AlC2GaSc6 (space group P4/mmm) / PET-OMat-S (machine-learned potential) / lowest optical phonon frequency at Γ (imaginary shown as negative) 119.7 cm⁻¹